{"formula": "La2Pd4AlSn", "sg": "P-3m1", "xc": "r2SCAN", "incompressibility [GPa]": 89}